a-InGaZnO4, In atom (neighbours O at 1.99, 2.12 and 2.20 Å; H at 1.81 Å; nearest metal Ga at 3.17 Å; 1.81 Å from the defect) at an O vacancy holding one H (charge +1; as H on metal; the missing O was bonded to 3 In and 1 Zn; nearest metals In at 2.1 Å, In at 2.3 Å, In at 2.4 Å, Zn at 2.4 Å and Zn at 3.0 Å) | HSE06 on r2SCAN geometries (remark: such values missed their lab check, which had only other elements; a learned potential made the glass) | indium-115 quadrupolar coupling C_Q: -382 MHz | EFG asymmetry parameter η: 0.42